Relaxed structures from a DFT study of an As vacancy near the interface of Al2O3 on In0.5Ga0.5As(110)

They can include metastable forms and reference structures, such as a clean host or a free molecule. Learned potentials proposed many of the starting structures, and made any amorphous part.

A periodic cell (Al60As53Ga30H4In24O90, charge -2, net moment 1 μB), relaxed in HSE06:
261
Lattice="11.849 0 0 0 12.4576 0 0.4713 -0.3127 30.4117" pbc="T T T"
As 1.653 8.255 0.223
As 7.416 8.26 0.233
As 1.664 -0.001 0.344
As 1.572 4.148 0.359
As 7.833 4.159 0.47
Ga 3.083 6.178 0.537
Ga 9.097 1.95 0.746
Ga 8.944 6.45 0.753
Ga 8.986 10.046 0.762
Ga 2.763 10.312 0.899
As 7.773 12.307 0.852
Ga 2.743 2.121 0.977
H 8.583 12.297 2.136
In 0.305 8.22 2.491
In 6.102 8.198 2.535
In 0.198 12.379 2.545
In 6.138 4.174 2.566
As 4.454 6.168 2.6
As 10.507 2.036 2.726
As 4.476 2.126 2.682
In 0.269 4.125 2.667
As 10.477 6.197 2.652
As 4.447 10.26 2.68
As 10.488 10.255 2.669
In 5.876 12.416 2.768
As 7.708 8.197 4.628
As 7.641 -0.042 4.723
As 7.695 4.089 4.668
Ga 3.144 6.105 4.697
As 1.741 8.191 4.673
Ga 8.995 10.307 4.68
As 1.723 12.405 4.685
Ga 9.091 2.029 4.822
Ga 3.069 2.083 4.764
Ga 9.147 6.121 4.795
Ga 3.041 10.298 4.751
As 1.672 4.113 4.946
In 11.864 0.002 6.717
In 6.045 4.086 6.73
As 4.508 6.195 6.722
In 11.873 8.183 6.689
In 6.079 8.251 6.68
As 10.346 10.317 6.721
In 6.022 -0.062 6.79
As 4.434 2.012 6.805
As 10.556 2.256 6.817
As 10.587 5.914 6.834
As 4.453 10.308 6.769
In 1.052 4.186 7.732
Ga 2.803 6.116 8.546
Ga 9.03 1.966 8.738
Ga 2.742 2.066 8.697
Ga 9.032 6.127 8.742
As 1.655 8.299 8.73
As 7.609 -0.08 8.85
As 7.637 4.045 8.809
As 7.629 8.192 8.78
Ga 3.025 10.309 8.803
Ga 8.951 10.29 8.773
As 1.631 12.32 8.778
In 11.923 3.963 10.588
As 4.285 6.077 10.644
As 4.261 1.995 10.773
In 5.917 4.029 10.786
In 5.932 8.121 10.781
In 11.903 8.189 10.787
As 4.427 10.266 10.843
As 10.286 10.261 10.85
In 5.916 -0.043 10.854
As 10.279 1.934 10.896
As 10.335 6.082 10.86
In 11.897 12.332 10.854
As 1.654 4.021 12.783
Ga 3.035 6.087 12.752
As 1.685 8.181 12.846
Ga 8.789 10.285 12.813
Ga 8.875 1.93 12.928
Ga 3.035 1.956 12.925
As 7.477 4.008 12.924
Ga 8.879 6.06 12.866
As 7.501 8.136 12.907
Ga 3.091 10.244 12.911
As 1.698 12.301 12.924
As 7.434 -0.094 13.005
In 11.776 8.176 14.765
As 10.195 10.226 14.81
As 10.409 1.964 14.905
In 11.98 4.03 14.911
As 10.292 6.038 14.905
As 4.276 6.087 14.91
In 11.818 12.258 14.867
In 5.901 4.021 15.033
In 5.947 8.114 15.026
As 4.454 10.255 15.027
As 4.374 1.921 15.099
In 6.135 -0.094 15.328
Ga 2.508 6.334 16.632
Ga 2.722 9.928 16.738
As 7.813 3.85 16.908
Ga 8.934 10.253 16.916
Ga 2.767 1.936 16.981
Ga 8.952 6.024 16.967
As 1.61 12.208 16.962
Ga 9.431 1.839 17.149
As 1.028 8.194 17.055
As 7.544 8.066 17.165
As 1.404 4.137 17.257
As 7.788 -0.036 17.424
H 7.089 3.878 18.236
O 3.52 6.652 18.232
H 3.462 9.462 18.199
O 10.355 9.975 18.289
O 10.648 2.735 18.406
O 9.914 5.512 18.805
O 3.393 1.469 18.887
Al 11.216 4.332 18.952
O 10.452 0.416 19.107
O 4.972 4.113 19.106
Al 11.036 11.316 19.2
Al 2.113 0.147 19.293
Al 3.856 8.007 19.339
Al 3.804 5.371 19.375
Al 7.067 8.481 19.615
O 5.261 9.104 19.583
Al 9.767 9.119 19.741
O 8.084 9.901 19.692
O 0.829 11.175 19.778
Al 11.131 1.787 19.928
O 8.792 7.68 19.859
Al 4.01 2.735 19.955
O 6.311 11.612 20.091
O 1.1 1.375 20.248
O 2.799 4.144 20.203
Al 9.006 6.044 20.229
O 3.264 11.285 20.212
O 2.316 8.393 20.314
O 5.94 2.349 20.413
Al 6.229 4.072 20.36
O 4.561 6.641 20.379
Al 4.922 10.642 20.385
O 7.35 5.42 20.504
O 0.763 5.771 20.456
Al 1.952 10.117 20.544
O 10.936 3.612 20.66
O 11.308 8.553 20.694
Al 6.345 0.727 20.764
O 10.101 10.734 20.778
Al 8.143 11.238 20.759
Al 0.84 7.44 20.908
O 8.07 0.569 21.126
O 6.744 7.986 21.397
Al 1.687 4.667 21.47
Al 5.899 6.403 21.535
O 3.55 2.179 21.645
O 10.69 1.241 21.701
Al 1.856 1.823 21.765
O 9.858 5.954 21.844
O 5.405 4.59 21.853
Al 11.225 9.964 21.975
O 5.259 0.45 22.074
O 5.017 10.224 22.146
Al 9.038 1.451 22.242
Al 10.264 4.226 22.194
O 1.241 9.98 22.16
O 7.789 10.524 22.398
O 1.147 3.241 22.486
O 8.784 3.185 22.603
Al 6.501 9.282 22.557
O 2.635 5.47 22.724
O 0.603 7.138 22.734
O 1.434 0.544 22.947
Al 4.831 2.01 22.969
Al 10.661 7.18 22.986
Al 11.489 0.452 23.054
O 5.181 6.656 23.121
O 10.454 8.909 23.193
Al 4.335 5.079 23.311
O 11.08 11.268 23.292
Al 4.791 11.656 23.261
O 8.978 0.475 23.718
O 11.163 4.421 23.693
Al 1.997 9.701 23.73
O 2.921 8.222 23.85
O 6.482 2.019 23.865
Al 1.987 6.661 23.914
Al 7.995 11.423 23.946
O 4.307 3.458 24.013
O 4.108 0.786 24.145
Al 7.641 3.346 24.103
O 3.221 10.955 24.14
O 6.184 8.751 24.186
O 6.3 11.752 24.192
Al 0.493 3.029 24.268
O 11.213 1.592 24.363
Al 4.558 7.681 24.398
Al 2.366 0.595 24.475
O 10.15 6.731 24.609
Al 10.752 10.071 24.597
O 6.958 4.789 24.651
O 2.089 2.278 24.931
O 3.639 6.057 24.898
O 0.728 9.721 24.918
O 8.902 10.322 24.956
Al 9.543 1.322 25.234
Al 11.265 5.368 25.244
Al 6.07 0.743 25.255
O 8.857 2.96 25.347
O 0.94 6.423 25.391
Al 3.726 2.819 25.546
O 12.116 3.87 25.827
Al 6.588 8.525 25.906
O 2.071 -0.148 26.039
O 7.766 0.529 25.958
Al 3.342 11.084 25.991
O 7.566 7.033 26.075
O 4.855 8.195 26.117
Al 9.317 7.056 26.156
O 5.05 1.84 26.313
Al 6.887 5.334 26.288
O 4.961 11.479 26.289
O 10.806 10.341 26.367
Al 3.812 5.642 26.631
O 3.023 4.014 26.712
O 10.252 5.679 26.755
O 2.552 9.749 26.821
Al 0.682 9.975 26.776
Al 9.024 10.127 26.784
O 10.133 1.464 26.877
O 7.177 9.844 26.91
O 5.403 5.467 27.059
Al 1.211 6.841 27.143
Al 9.026 3.082 27.158
Al 1.346 3.689 27.211
O 9.489 8.397 27.276
O 2.93 6.996 27.414
O 7.768 4.335 27.482
Al 3.769 8.599 27.505
O 12.183 8.302 27.577
Al 7.963 0.376 27.726
Al 5.793 10.762 27.67
Al 1.787 0.35 27.846
O 0.979 2.016 27.824
O 0.792 5.279 27.938
O 0.531 11.481 27.957
O 9.114 11.501 27.964
Al 4.996 1.242 28.067
O 3.436 0.567 28.213
O 6.319 -0.092 28.269
Al 11.118 1.887 28.264
O 8.089 2.02 28.274
O 10.44 3.541 28.309
Al 10.904 5.238 28.355
O 4.789 9.601 28.454
Al 10.698 8.274 28.629
Al 10.758 11.508 28.8
Al 7.002 3.344 28.869
O 5.476 2.606 28.985
O 10.562 6.631 29.343
O 10.741 0.724 29.499
O 10.608 9.837 29.48
H 4.563 5.819 29.737

A periodic cell (Al60As53Ga30H4In24O90, charge -2, net moment 1 μB), relaxed in HSE06:
261
Lattice="11.849 0 0 0 12.4576 0 0.4713 -0.3127 30.4117" pbc="T T T"
As 1.559 8.247 0.232
As 7.336 8.257 0.212
As 1.576 0.006 0.345
As 1.554 4.142 0.272
As 7.763 4.147 0.463
Ga 3.022 6.197 0.564
Ga 9.024 1.926 0.708
Ga 8.873 6.448 0.7
Ga 8.918 10.027 0.75
As 7.703 12.291 0.849
Ga 2.663 10.314 0.881
Ga 2.681 2.116 0.98
H 8.509 12.292 2.135
In 0.182 4.141 2.529
In 0.223 8.233 2.504
In 6.016 8.213 2.51
In 0.112 12.373 2.547
In 6.057 4.181 2.556
As 4.375 6.178 2.648
As 10.389 6.209 2.611
As 4.363 10.266 2.633
As 10.433 2.045 2.683
As 4.397 2.135 2.707
As 10.39 10.255 2.686
In 5.787 12.415 2.74
As 7.544 8.241 4.647
As 1.683 -0.046 4.658
As 7.514 -0.031 4.721
Ga 8.93 2.033 4.702
As 7.579 4.122 4.681
Ga 8.973 6.197 4.691
As 1.696 8.229 4.666
Ga 3.026 10.318 4.738
Ga 8.903 10.325 4.713
Ga 3.012 2.08 4.814
As 1.619 4.133 4.77
Ga 3.083 6.156 4.771
In 11.922 -0.039 6.738
As 10.319 2.024 6.736
As 10.334 6.183 6.746
In 11.915 8.262 6.729
As 4.444 10.343 6.745
As 10.321 10.344 6.72
In 5.953 4.119 6.793
In 5.953 8.194 6.772
In 5.946 0.032 6.854
As 4.286 2.084 6.924
As 4.299 6.15 6.9
In 11.935 4.094 6.968
As 7.64 4.11 8.797
As 1.657 8.348 8.793
As 7.636 8.254 8.786
Ga 3.042 10.35 8.779
Ga 8.961 10.351 8.795
As 1.653 12.36 8.812
As 7.626 -0.014 8.851
Ga 9.041 2.039 8.878
Ga 9.034 6.191 8.87
Ga 2.757 2.099 9.014
Ga 2.762 6.146 8.982
In 1.047 4.153 9.879
As 10.571 2.31 10.791
As 10.592 5.957 10.776
As 4.477 6.223 10.812
In 11.882 8.235 10.845
As 4.475 10.347 10.793
As 10.335 10.36 10.847
In 6.034 -0.021 10.926
In 11.87 0.04 10.86
As 4.443 2.031 10.902
In 6.025 4.121 10.861
In 6.063 8.27 10.87
As 1.739 4.112 12.663
Ga 9.078 2.087 12.781
Ga 9.11 6.143 12.801
Ga 3.117 6.16 12.838
Ga 3.124 10.348 12.837
Ga 8.911 10.372 12.844
As 1.747 -0.043 12.885
As 7.637 4.13 12.944
As 7.68 8.212 12.928
As 1.752 8.265 12.859
As 7.642 0.044 12.984
Ga 3.113 2.067 12.98
In 11.868 -0.076 14.831
In 0.238 4.129 14.826
As 10.298 10.315 14.849
As 4.619 10.416 14.828
As 10.476 2.093 14.86
As 10.475 6.2 14.923
In 11.991 8.356 14.91
In 5.994 4.104 15.01
As 4.379 6.18 14.962
In 6.026 8.218 14.979
As 4.46 2.013 15.132
In 6.275 0.03 15.263
Ga 2.621 6.469 16.673
Ga 3.09 10.346 16.715
As 1.625 -0.084 16.908
As 7.885 3.915 16.898
Ga 9.03 6.079 16.906
Ga 8.964 10.297 16.908
Ga 2.81 2.041 16.989
Ga 9.49 1.9 17.102
As 7.587 8.104 17.141
As 1.433 8.528 17.133
As 1.463 4.258 17.228
As 7.848 0.03 17.419
H 4.043 10.501 17.99
H 7.164 4.013 18.227
O 3.583 6.613 18.329
O 10.348 9.95 18.298
O 10.737 2.721 18.389
O 9.962 5.503 18.818
O 3.411 1.436 18.901
Al 11.266 4.327 18.948
O 10.444 0.398 19.143
O 4.991 4.043 19.141
Al 11.009 11.293 19.217
Al 2.114 0.13 19.265
Al 3.792 5.258 19.393
Al 3.87 7.824 19.566
Al 7.056 8.418 19.595
O 5.172 9.001 19.57
Al 9.75 9.073 19.729
O 8.059 9.846 19.69
O 0.817 11.148 19.734
Al 11.149 1.768 19.929
O 8.776 7.631 19.873
Al 4.033 2.659 19.989
O 6.285 11.548 20.063
O 2.793 4.052 20.229
Al 9.021 5.993 20.224
O 1.105 1.339 20.257
Al 4.87 10.595 20.304
O 3.219 11.271 20.257
O 5.952 2.282 20.422
Al 6.248 3.999 20.392
O 2.331 8.363 20.368
O 7.362 5.361 20.532
O 0.797 5.732 20.46
O 4.531 6.474 20.514
Al 1.915 10.098 20.542
O 10.945 3.581 20.662
O 11.301 8.506 20.689
Al 6.334 0.655 20.754
O 10.078 10.683 20.781
Al 8.125 11.177 20.758
Al 0.831 7.397 20.929
O 8.056 0.498 21.13
O 6.703 7.927 21.379
Al 1.687 4.607 21.487
Al 5.945 6.303 21.593
O 10.685 1.212 21.716
O 3.553 2.123 21.678
Al 1.856 1.771 21.776
O 5.459 4.484 21.918
O 9.856 5.902 21.851
Al 11.196 9.914 21.978
O 5.261 0.399 22.076
O 4.99 10.174 22.093
Al 9.025 1.392 22.237
Al 10.253 4.167 22.198
O 1.206 9.941 22.158
O 7.766 10.464 22.392
O 1.141 3.187 22.507
Al 6.462 9.237 22.531
O 8.765 3.128 22.602
O 2.637 5.409 22.739
O 0.591 7.084 22.745
O 1.422 0.493 22.959
Al 4.832 1.953 22.99
Al 10.647 7.127 22.991
Al 11.476 0.405 23.062
O 5.207 6.573 23.167
O 10.434 8.855 23.193
Al 4.771 11.59 23.229
Al 4.336 5.008 23.335
O 11.053 11.221 23.293
O 8.953 0.42 23.719
O 11.144 4.362 23.704
Al 1.977 9.645 23.721
O 2.906 8.164 23.836
O 6.462 1.954 23.889
Al 1.978 6.601 23.924
Al 7.967 11.368 23.94
O 4.291 3.398 24.046
Al 7.616 3.284 24.105
O 3.214 10.883 24.134
O 4.098 0.715 24.15
O 6.148 8.713 24.167
O 6.27 11.675 24.186
Al 0.476 2.974 24.285
O 11.197 1.534 24.381
Al 4.54 7.628 24.396
Al 2.355 0.551 24.482
O 10.133 6.682 24.613
Al 10.729 10.022 24.593
O 6.945 4.732 24.657
O 3.614 6.011 24.913
O 0.708 9.669 24.913
O 2.073 2.226 24.953
O 8.878 10.265 24.95
Al 9.518 1.265 25.233
Al 6.016 0.654 25.268
O 8.834 2.903 25.349
Al 11.245 5.316 25.251
O 0.919 6.374 25.397
Al 3.701 2.773 25.574
O 12.099 3.822 25.842
Al 6.568 8.488 25.886
O 2.058 -0.205 26.04
O 7.728 0.463 25.961
Al 3.33 11.028 25.976
O 7.54 6.992 26.063
O 4.837 8.152 26.112
Al 9.291 7.011 26.151
O 5.014 1.779 26.33
Al 6.863 5.291 26.285
O 4.944 11.449 26.295
O 10.784 10.299 26.363
Al 3.789 5.597 26.644
O 2.997 3.972 26.735
O 10.217 5.629 26.754
O 2.533 9.699 26.815
Al 0.662 9.931 26.768
Al 8.998 10.083 26.777
O 10.096 1.409 26.882
O 7.151 9.8 26.904
O 5.382 5.422 27.068
Al 1.187 6.8 27.145
Al 8.994 3.031 27.157
Al 1.321 3.649 27.239
O 9.464 8.353 27.272
O 2.907 6.953 27.427
O 7.74 4.288 27.48
Al 3.751 8.553 27.497
O 12.157 8.261 27.578
Al 7.934 0.328 27.725
Al 5.773 10.716 27.673
Al 1.763 0.299 27.843
O 0.95 1.963 27.825
O 0.753 5.247 27.944
O 0.506 11.431 27.956
O 9.085 11.451 27.964
Al 4.965 1.185 28.079
O 3.406 0.506 28.237
O 6.295 -0.143 28.285
Al 11.089 1.838 28.26
O 8.053 1.975 28.275
O 10.41 3.492 28.311
Al 10.865 5.194 28.353
O 4.761 9.558 28.451
Al 10.671 8.238 28.626
Al 10.729 11.464 28.794
Al 6.96 3.302 28.858
O 5.438 2.556 28.992
O 10.507 6.59 29.339
O 10.697 0.68 29.496
O 10.569 9.797 29.486
H 4.549 5.875 29.803

A periodic cell (Al60As53Ga30H4In24O90, charge -3), relaxed in HSE06:
261
Lattice="11.849 0 0 0 12.4576 0 0.4713 -0.3127 30.4117" pbc="T T T"
As 1.519 8.249 0.226
As 7.325 8.276 0.195
As 1.544 0.015 0.347
As 1.514 4.139 0.266
As 7.75 4.175 0.475
Ga 2.984 6.194 0.557
Ga 9.009 1.955 0.718
Ga 8.86 6.472 0.705
Ga 8.9 10.055 0.743
As 7.679 12.314 0.84
Ga 2.617 10.317 0.885
Ga 2.646 2.12 0.989
H 8.474 12.317 2.133
In 0.164 4.141 2.546
In 0.194 8.23 2.509
In 5.969 8.221 2.484
In 6.013 4.178 2.553
As 4.333 6.175 2.638
As 10.361 6.208 2.612
As 4.307 10.263 2.636
In 0.082 12.378 2.558
As 10.403 2.048 2.696
As 4.352 2.132 2.719
As 10.365 10.257 2.683
In 5.739 12.406 2.73
As 7.49 8.251 4.618
Ga 8.873 1.999 4.705
As 7.541 4.104 4.665
Ga 8.902 6.206 4.673
As 1.662 8.209 4.671
Ga 8.878 10.311 4.713
As 1.646 12.397 4.673
As 7.469 12.391 4.702
Ga 2.956 2.078 4.836
As 1.539 4.118 4.807
Ga 3.03 6.12 4.767
Ga 2.986 10.301 4.764
As 10.246 1.988 6.724
As 10.235 6.17 6.709
In 11.868 8.205 6.73
As 10.3 10.313 6.723
In 5.915 -0.018 6.849
In 11.883 -0.048 6.761
In 5.933 4.075 6.791
In 5.93 8.18 6.764
As 4.391 10.306 6.782
As 4.276 2.036 6.918
As 4.304 6.125 6.865
In 11.804 4.089 7.037
As 7.608 4.053 8.799
As 7.59 8.213 8.794
As 1.621 8.263 8.793
Ga 2.967 10.29 8.824
Ga 8.929 10.298 8.798
As 1.623 12.322 8.839
As 7.584 -0.082 8.857
Ga 9.002 1.972 8.898
Ga 8.991 6.15 8.876
Ga 2.851 6.12 8.972
Ga 2.839 2.009 9.069
In 1.25 4.072 9.528
As 10.505 2.255 10.834
As 10.532 5.831 10.78
As 4.489 6.162 10.839
In 11.811 8.118 10.824
In 11.816 -0.009 10.878
In 5.991 4.028 10.859
In 6.042 8.218 10.898
As 4.418 10.263 10.852
As 10.306 10.285 10.852
As 4.467 1.909 10.952
In 6.023 12.319 10.957
As 1.66 4.018 12.585
Ga 9.017 1.955 12.796
Ga 3.062 6.039 12.819
Ga 9.019 6.038 12.754
As 1.709 8.158 12.824
As 1.724 -0.126 12.9
Ga 3.073 10.247 12.913
Ga 8.883 10.292 12.857
As 7.575 -0.087 13.047
Ga 3.06 2.01 12.974
As 7.576 4.011 12.955
As 7.641 8.139 12.961
In 0.23 4.026 14.789
In 11.839 8.156 14.767
As 10.294 10.229 14.838
As 10.464 1.986 14.866
As 10.36 6.021 14.867
In 11.876 12.286 14.86
In 5.947 4.018 15.025
As 4.328 6.087 14.952
In 6 8.111 15.017
As 4.501 10.256 15.01
As 4.425 1.916 15.131
In 6.196 -0.09 15.327
Ga 2.551 6.327 16.644
Ga 2.775 9.925 16.734
As 7.852 3.856 16.911
Ga 9.003 6.025 16.914
Ga 8.994 10.252 16.908
Ga 2.813 1.938 16.991
As 1.656 12.205 16.974
Ga 9.46 1.861 17.088
As 1.081 8.193 17.064
As 1.433 4.13 17.221
As 7.598 8.065 17.165
As 7.854 -0.035 17.427
H 3.504 9.449 18.217
H 7.182 3.881 18.271
O 3.553 6.647 18.252
O 10.403 9.962 18.302
O 10.677 2.705 18.392
O 9.955 5.501 18.799
O 3.434 1.462 18.914
Al 11.239 4.304 18.907
O 5.006 4.11 19.118
O 10.474 0.396 19.152
Al 11.078 11.307 19.204
Al 2.152 0.147 19.296
Al 3.892 8.007 19.345
Al 3.836 5.367 19.387
Al 7.11 8.468 19.614
O 5.307 9.093 19.594
Al 9.803 9.112 19.746
O 8.119 9.892 19.697
O 0.866 11.171 19.794
Al 11.158 1.78 19.925
O 8.833 7.672 19.876
Al 4.045 2.734 19.968
O 6.343 11.609 20.09
O 2.835 4.138 20.217
Al 9.049 6.03 20.217
O 3.303 11.282 20.225
O 1.129 1.372 20.253
O 2.36 8.394 20.338
O 5.972 2.349 20.434
Al 6.268 4.07 20.362
O 4.596 6.636 20.394
Al 4.958 10.633 20.382
O 7.389 5.416 20.513
O 0.815 5.779 20.478
O 10.968 3.605 20.644
Al 1.992 10.116 20.553
O 11.343 8.546 20.71
Al 8.182 11.238 20.749
Al 6.374 0.723 20.764
O 10.13 10.722 20.788
Al 0.883 7.443 20.919
O 8.098 0.565 21.134
O 6.783 7.979 21.407
Al 1.722 4.665 21.478
Al 5.937 6.398 21.542
O 10.72 1.253 21.719
O 3.576 2.178 21.661
Al 1.88 1.822 21.768
O 9.897 5.945 21.841
O 5.446 4.585 21.866
Al 11.255 9.961 21.978
O 5.288 0.447 22.077
O 5.044 10.219 22.148
Al 9.065 1.451 22.244
Al 10.303 4.216 22.183
O 1.269 9.982 22.17
O 7.812 10.528 22.396
O 1.171 3.24 22.494
O 8.81 3.185 22.605
Al 6.53 9.28 22.555
O 2.666 5.463 22.739
O 0.634 7.142 22.751
O 1.459 0.544 22.954
Al 4.857 2.008 22.971
Al 10.69 7.179 22.977
Al 11.515 0.452 23.063
O 5.21 6.652 23.128
O 10.476 8.907 23.197
Al 4.367 5.074 23.316
O 11.102 11.268 23.298
Al 4.813 11.651 23.258
O 8.995 0.477 23.725
O 11.185 4.409 23.698
Al 2.017 9.697 23.737
O 6.502 2.02 23.872
Al 2.012 6.657 23.922
O 2.944 8.22 23.86
Al 8.011 11.426 23.94
O 4.331 3.456 24.024
O 4.133 0.778 24.146
Al 7.662 3.348 24.098
O 3.242 10.95 24.147
O 6.203 8.753 24.186
O 6.317 11.747 24.199
Al 0.516 3.026 24.278
O 11.238 1.586 24.379
Al 4.581 7.68 24.397
Al 2.391 0.594 24.479
O 10.172 6.729 24.603
Al 10.766 10.069 24.594
O 6.969 4.785 24.652
O 2.111 2.276 24.937
O 3.663 6.058 24.909
O 0.745 9.719 24.922
O 8.912 10.321 24.953
Al 9.562 1.326 25.235
Al 11.284 5.363 25.244
Al 6.079 0.743 25.253
O 8.873 2.963 25.348
O 0.959 6.42 25.397
Al 3.737 2.827 25.554
O 12.139 3.869 25.838
Al 6.606 8.527 25.903
O 2.085 -0.149 26.043
O 7.77 0.536 25.963
Al 3.354 11.081 25.994
O 7.579 7.031 26.07
Al 9.331 7.054 26.144
O 4.875 8.193 26.118
O 5.048 1.829 26.318
Al 6.896 5.336 26.286
O 4.971 11.475 26.299
O 10.815 10.341 26.363
Al 3.824 5.643 26.64
O 3.031 4.017 26.724
O 10.255 5.671 26.746
O 2.562 9.746 26.825
Al 0.69 9.973 26.774
Al 9.033 10.127 26.778
O 10.136 1.469 26.883
O 7.188 9.843 26.913
O 5.416 5.467 27.071
Al 1.221 6.846 27.146
Al 9.03 3.08 27.16
Al 1.356 3.693 27.24
O 9.498 8.396 27.265
O 2.941 7 27.422
O 7.772 4.332 27.477
Al 3.785 8.598 27.498
O 12.185 8.304 27.576
Al 7.966 0.377 27.727
Al 5.803 10.756 27.676
O 0.979 2.006 27.823
Al 1.787 0.342 27.852
O 0.787 5.293 27.942
O 0.532 11.471 27.954
O 9.117 11.501 27.957
Al 4.991 1.226 28.069
O 3.436 0.54 28.234
O 6.325 -0.097 28.277
Al 11.119 1.886 28.273
O 8.086 2.022 28.276
O 10.44 3.542 28.318
Al 10.899 5.241 28.352
O 4.797 9.595 28.457
Al 10.7 8.277 28.628
Al 10.756 11.505 28.799
Al 6.985 3.345 28.854
O 5.462 2.601 28.97
O 10.524 6.633 29.332
O 10.717 0.719 29.494
O 10.58 9.837 29.483
H 4.5 5.875 29.785
